Calculated properties

| Crystal | Case | Functional | Remark | XPS chemical shift of Al 2p3/2 relative to aluminum bonded to 3 C in gaseous triethylaluminum (TEA) [eV] |
|---|---|---|---|---|
| hydroxylated (0001) surface of α-Al2O3 with a bridging OH density of 15.3 nm⁻² | Al atom (in C4H10Al; bonded to 2 C, and to 2 O of the surface) of the adsorbed product of the step O-H* + AlEt3 → O-AlEt2* + C2H6, coverage 0.73 per nm² | PBEsol ΔSCF on r2SCAN+rVV10 geometries | not checked against measurements; the product may have lower forms | -1.94 |